We ran MS-B86bl on Ca$_2$SnO$_4$ (calcium orthostannate) (space group Pbam) (+1.5% equibiaxial strain in (010)) and found that its energy difference ΔE with respect to the unstrained lattice is 2.969 meV/atom and its direction-averaged in-plane stress σ$_{ip}$ (positive for tension) is 2.729 GPa. When TiPtS$_2$Se$_2$ (space group P$\bar{3}$m1) (-2.25% equibiaxial strain in (11$\bar{2}$0)) is calculated with BEEF-vdW, the energy difference ΔE with respect to the unstrained lattice is 4.344 meV/atom and the direction-averaged in-plane stress σ$_{ip}$ (positive for tension) is -1.270 GPa. We ran DFT-PBEsol on Ti$_3$AlN (space group Pm$\bar{3}$m) (under biaxial strain of +3% in the (111) plane, other dimensions fixed) and found that its energy difference ΔE with respect to the unstrained lattice is 26.94 meV/atom and its direction-averaged in-plane stress σ$_{ip}$ (positive for tension) is 9.955 GPa. When Y4AuZn (space group P4/mmm) (+1.2% biaxial strain in the (001) plane) is calculated with MACE-MPA-0 (machine-learned potential), the energy difference ΔE with respect to the unstrained lattice is 1.793 meV/atom and the direction-averaged in-plane stress σ$_{ip}$ (positive for tension) is 0.886 GPa. When MnFe$_3$Pd$_3$Ni (space group Pmm2) (under biaxial strain of +2.4% in the (001) plane, other dimensions fixed) is calculated with SevenNet-l3i5 (machine-learned potential), the energy difference ΔE with respect to the unstrained lattice is 15.12 meV/atom and the direction-averaged in-plane stress σ$_{ip}$ (positive for tension) is 7.512 GPa. We ran MACE-MPA-0 (machine-learned potential) on Zr3Ta4C7 (space group R3m) (-4.5% biaxial strain in the (0001) plane, other dimensions held) and found that its energy difference ΔE with respect to the unstrained lattice is 128.1 meV/atom and its direction-averaged in-plane stress σ$_{ip}$ (positive for tension) is -42.02 GPa. When CaCd$_2$P$_2$ (space group P$\bar{3}$m1) (under biaxial strain of +2% in the (0001) plane, other dimensions fixed) is calculated with DFT (LDA), the energy difference ΔE with respect to the unstrained lattice is 9.030 meV/atom and the direction-averaged in-plane stress σ$_{ip}$ (positive for tension) is 3.378 GPa. We ran MACE-MPA-0 (machine-learned potential) on Ba$_2$TiNbO$_6$ (space group P4/mmm) (strained +1.12% in shear between [100] and [001]) and found that its energy difference ΔE with respect to the unstrained lattice is 0.459 meV/atom and its shear stress τ is 0.953 GPa.